Calculated properties

Hf3Pd3Cu2AuIn3 (Imm2)
functional: DFT (LDA)
remark: doubtful: it includes the strain energy of another functional's geometry
energy of mixing from HfPdCuIn and HfPdAuIn in the F-43m structure: 6.628 meV/atom